DFT results

When Sc₂RuIr [Cmmm, orthorhombic] is calculated with HISS, the volume is 16.2 A^3/atom. We ran GGA-PBEsol on Nb4Mn [I4/m] and found that its bulk modulus B0 is 199 GPa. When Na₅InO₄ [C2/m, monoclinic] is calculated with HSE, the calculated E_gap is 2.08 eV. When zinc-blende strontium oxide is calculated with vdW-DF-cx, the total energy with respect to the NaCl-type structure is 254.8 meV atom⁻¹.